Computed values

BeZn3Se4 [Pm, #6] (+2.4% biaxial (010) strain at constant perpendicular cell length) was studied in DFT-PBEsol, where its E_strain equals 11.62 meV/atom and its average in-plane stress (σxx + σyy)/2 (tensile > 0) equals 3.528 GPa.

AgZnAsO4 [I-4, #82] (+1.5% biaxial (001) strain at constant perpendicular cell length) was studied in DFT-PBEsol, where its E_strain equals 2.795 meV/atom and its average in-plane stress (σxx + σyy)/2 (tensile > 0) equals 2.002 GPa.